Formula  Symmetry  Case  Theory  Remark  Result
KBiHf2O6  Pmm2  -1.5% uniaxial strain along [010]  r2SCAN  doubtful  hole mass (harmonic mean over directions) 1.706 m_e
SnBi2S2Te2  I-4m2, No. 119  -  PBE  -  volume 30.4 Å³/atom